Calculated properties

When the (30-1) surface of LaSc3Te6 in P21/m is calculated with r²SCAN+rVV10, the semilocal EA is 5.01 eV and the ionization energy (IE) calculated with a semilocal XC functional is 5.23 eV.
We ran DFT (LDA) on Nb₃S₂ in #139 and found that its density ρ is 7.15 g cm⁻³, its E_hull (compound itself excluded from the hull) is 115 meV per atom and its total density of states (TDOS) at E_F is 0.49 per eV per atom.